Q: What does r²SCAN give for a (302)-oriented surface of Al2Cu2NbTa in Amm2?
A: The surface energy is 2.47 J/m2.